DFT results

formula & symmetry & case & functional & density of states within about 0.4 eV of the Fermi energy [states/eV per atom] \\
\hline
ordered Hf$_{1.5}$Zr$_{0.5}$Rh & P4/mmm, #123 & neutral Rh monovacancy (VRh), supercell of 24 atoms & vdW-DF3-opt1 & 0.903 \\
Ag$_{3}$Zn$_{2}$Al$_{6}$ & R$\bar{3}$m, #166 & Mg on the Zn site (MgZn), on 1 of 8 sublattice sites & optPBE-vdW & 0.333 \\
Au$_{4}$Cu$_{4}$Ge & I4/mmm, #139 & Cd on the Au site (CdAu), on 1 of 12 sublattice sites & HSE06 & 0.231 \\
VAl$_{12}$ & Im$\bar{3}$, #204 & Ga on the Al site ($\mathrm{Ga_{Al}}$), on 1 of 24 sublattice sites & PBEsol & 0.537 \\